DFT results

Calculations on tetragonal NiFr<sub>2</sub>F<sub>5</sub> (space group No. 123) with r2SCAN+U shifted to the HSE06 gap yield a long-wavelength limit of the optical refractive index n<sub>∞</sub> of 1.55, an electronic part of the relative permittivity (ε<sub>el</sub>) of 2.41, an optical constant n at 589 nm of 1.57, a zero-frequency electronic birefringence Δn(0) of 0.039, a refractive-index anisotropy at 589 nm of 0.042 and a ν<sub>d</sub> of 40.